clean (111) surface of iridium, surface Ir atom (bonded to 9 Ir, and to Cl of the adsorbate; level with the adsorbate-free surface's top heavy atom; one of 4 alike) beside the adsorbed product of the step BCl3 → BCl2* + Cl*, 0.98 nm⁻² coverage; r2SCAN on r2SCAN+rVV10 geometries (remark: the product may have lower forms); ground-state Bader charge of Ir 0.05 e; net Bader charge of the core-ionized iridium atom, core-hole charge included -0.10 e; spread of the Ir 4f7/2 initial-state shifts across like atoms (highest minus lowest) 0.14 eV